With PBEsol+SOC, we obtain for MnCoPd2Ni2 in P2/m (-1.5% uniaxial strain along [010]) a density of states within about 0.2 eV of the Fermi energy of 1.121 states/eV per atom, a max. atomic spin moment ms of 3.195 μ_B and a largest single-atom μ_orb (magnitude) of 0.073 μ_B.
Calculations on TaHf2SSe5 in Cm with optB88-vdW yield a density of states within about 0.2 eV of the Fermi energy of 0.348 states/eV per atom.
Calculations on BaZrNi2Sb2 in R3m with r2SCAN meta-GGA yield a density of states within about 0.2 eV of the Fermi energy of 0.297 states/eV per atom.
With SCAN, we obtain for K2N2Cl in C2/m (+2.25% uniaxial strain along [100]) a density of states within about 0.2 eV of the Fermi energy of 0.536 states/eV per atom.
Calculations on Ba2Pt3CuSn4 in P-4m2 (+4.5% uniaxial strain along [001]) with AM05 yield a density of states within about 0.2 eV of the Fermi energy of 0.522 states/eV per atom.
Calculations on Mn2NiMoO6 in R3 with AM05 yield a density of states within about 0.2 eV of the Fermi energy of 0.484 states/eV per atom, a spin polarisation in the vicinity of the Fermi level of -64.00 % and a max. atomic spin moment ms of 4.033 μ_B.
Calculations on Hf2Ti2BiSb in I4mm with HSE06 hybrid DFT yield a density of states within about 0.2 eV of the Fermi energy of 0.399 states/eV per atom.
Calculations on Zr2Ti4GeAs2 in Amm2 with HSE06 hybrid DFT yield a density of states within about 0.2 eV of the Fermi energy of 0.245 states/eV per atom.
Calculations on MoSnS2Se2 in C2/m with vdW-DF3-opt2 yield a density of states within about 0.2 eV of the Fermi energy of 0.482 states/eV per atom.
Calculations on BaAu2 in P6/mmm with vdW-DF yield a density of states within about 0.2 eV of the Fermi energy of 0.299 states/eV per atom, a mean magnitude of the group velocity on the Fermi surface of 7.191 10⁵ m/s, a Voigt–Reuss–Hill shear modulus of 16.52 GPa, a VRH Young's modulus of 44.15 GPa, an elastic constant C11 of 78.41 GPa and an elastic constant C12 of 51.18 GPa.
With DFT (PBEsol), we obtain for SnCd2STe2 in P-3m1 a density of states within about 0.2 eV of the Fermi energy of 0.168 states/eV per atom.
Calculations on CeCoAs2 in P4/nmm with DFT (PBEsol) (remark: doubtful: the average over energy may be far from the value at the Fermi level itself, and can even change the other way) yield a density of states within about 0.2 eV of the Fermi energy of 1.063 states/eV per atom.
Calculations on HfPt2Se5Te in P3m1 with r2SCAN+SOC yield a density of states within about 0.2 eV of the Fermi energy of 0.133 states/eV per atom.
Calculations on L12 PtNi3 with DFT (PBEsol) yield a density of states within about 0.2 eV of the Fermi energy of 1.631 states/eV per atom, a mean magnitude of the group velocity on the Fermi surface of 2.540 10⁵ m/s, a spin polarisation in the vicinity of the Fermi level of -61.28 % and a max. atomic spin moment ms of 0.680 μ_B.
With r2SCAN+SOC, we obtain for Nb2MoSe6 in C2/m (remark: doubtful) a density of states within about 0.2 eV of the Fermi energy of 0.284 states/eV per atom.
With DFT (PBEsol), we obtain for NpAsS in P4/nmm (+1% biaxial strain in the (001) plane) a density of states within about 0.2 eV of the Fermi energy of 1.809 states/eV per atom, a spin polarisation in the vicinity of the Fermi level of 85.41 %, a max. atomic spin moment ms of 3.552 μ_B, a strain energy Es of 3.279 meV atom⁻¹ and a mean in-plane stress σ∥ (positive = tensile) of 2.687 GPa.